Calculated properties

According to r2SCAN, S on O's site next to a vacancy of O in wurtzite ZnO (P63mc) (charge +2) has a Bader charge of Zn (one atom 1.7 Å from the defect's centre) of 1.11 e, a Bader charge of Zn (one atom 2.4 Å from the defect's centre) of 1.21 e, a Bader charge of Zn (one atom 2.8 Å from the defect's centre) of 1.21 e, a Bader charge of Zn (one atom 2.9 Å from the defect's centre) of 1.21 e, a Bader charge of O (one atom 2.9 Å from the defect's centre) of -1.26 e and a Bader charge of Zn (mean over 2 atoms 3.4 Å from the defect's centre) of 1.20 e.